First-principles data

Ga3InSe4Te2 (space group #8) / PET-OMat-S (machine-learned potential) / formation enthalpy: -0.46 eV atom⁻¹
In2TeSe (space group #164) / SevenNet-0+D3(BJ) (machine-learned potential) / formation enthalpy: -0.37 eV atom⁻¹
Al5Cr3V (space group #44) / PET-OMat-S (machine-learned potential) / formation enthalpy: -0.03 eV atom⁻¹
Co2Rh (space group #129) / SevenNet-l3i5 (machine-learned potential) / formation enthalpy: -0.03 eV atom⁻¹
Mg2CaBaP2H2 (space group #74) / r2SCAN / formation enthalpy: -0.92 eV atom⁻¹
Cu2Hf (space group #139) / r2SCAN / formation enthalpy: -0.12 eV atom⁻¹
Y4P3Bi (space group #221) / PBEsol / formation enthalpy: -1.39 eV atom⁻¹
Fr5Cl2I3 (space group #12) / PBEsol / formation enthalpy: -1.72 eV atom⁻¹
InSbTe2 (space group R-3m) / PBEsol / formation enthalpy: -0.17 eV atom⁻¹
Mg2NH (space group Fd-3m) / PBEsol / formation enthalpy: -0.56 eV atom⁻¹
Nb2TiSe6 (space group C2/m) / r2SCAN+rVV10 / formation enthalpy: -1.07 eV atom⁻¹
Sn4CuAuPd (space group #10) / PBEsol / formation enthalpy: -0.24 eV atom⁻¹
Ti5SeS3 (space group Cm) / TM (remark: doubtful: it includes the strain energy of another functional's geometry) / formation enthalpy: -1.32 eV atom⁻¹
SnAs (space group R3m), sheet, 1 layer / r2SCAN+D3(BJ) / formation enthalpy: 0.01 eV atom⁻¹
Pb2Ga2Au5 (space group #12) / PET-MAD-S 1.6 (machine-learned potential) / formation enthalpy: -0.12 eV atom⁻¹
In2O3 (space group #12) / PBEsol / formation enthalpy: -1.60 eV atom⁻¹ [observed: In2O3 (C-M2O3 type, Ia-3): formation enthalpy = -926 kJ/mol (298 K)]
Ti3Ni3Ge2Si (space group P-62m) / BEEF-vdW (remark: doubtful: it includes the strain energy of another functional's geometry) / formation enthalpy: -0.67 eV atom⁻¹
Ni6Pt6Ti3Hf (space group #42) / BEEF-vdW (remark: doubtful: it includes the strain energy of another functional's geometry) / formation enthalpy: -0.70 eV atom⁻¹
AlInSe3 (space group #160) / LDA / formation enthalpy: -0.66 eV atom⁻¹
NiCo4Ru3Fe2 (space group #6) / LDA (remark: doubtful: it includes the strain energy of another functional's geometry) / formation enthalpy: 0.17 eV atom⁻¹
CrTa3Ti4N6 (space group #12) / r2SCAN / formation enthalpy: -1.38 eV atom⁻¹
BeZn3Se2S2 (space group Cmm2) / PET-MAD-S 1.6 (machine-learned potential) / formation enthalpy: -0.96 eV atom⁻¹
ThSe2Cl2 (space group #12), isolated sheet, 1 layer / PET-MAD-S 1.6+D3(BJ) (machine-learned potential) / formation enthalpy: -1.86 eV atom⁻¹
SnMgO2 (space group #25) / SCAN+rVV10 / formation enthalpy: -2.00 eV atom⁻¹